MgCu$_2$SiS$_2$Se$_2$ (C2, No. 5) | DFT (r2SCAN) | lattice constant a 11.84 Å | lattice constant b 5.529 Å | lattice constant c 5.542 Å | density 4.130 g/cm³ | mean distance to the nearest neighbour 2.260 Å | β of the conventional cell 117.1 °
Cd$_3$HgF$_8$ (Pm, No. 6) | r²SCAN+SOC (remark: doubtful) | hole mass (harmonic mean over directions) 5.614 m_e
ZnNbF$_6$ (P312, No. 149), under 20 GPa pressure | PBEsol+DMFT | largest lasting moment of a d shell in the paramagnet 0.930 μB | largest instantaneous moment of a d shell 1.314 μB
Mg$_2$Al$_3$InO$_8$ (Cm, No. 8) | hybrid DFT (HSE06) | formation energy -2.66 eV per atom
AuCuIn$_2$Te$_4$ (I$\bar{4}$2m, No. 121) | hybrid DFT (HSE06) | volume 31.7 Å³ per atom
Ba$_4$SbTe$_2$Cl (I4/mmm, No. 139) | hybrid DFT (HSE06) | computed smallest direct gap 1.235 eV | hole mass (harmonic mean over directions) 0.401 m_e
WIr$_4$Al$_5$ (P4/mmm, No. 123) | optB88-vdW | density of states within about 0.2 eV of the Fermi level 0.441 states/eV per atom
GaAl$_2$BSb$_4$ (R3m, No. 160) | DFT (PBEsol) | lowest optical phonon at the zone centre (negative if imaginary) 39.67 cm⁻¹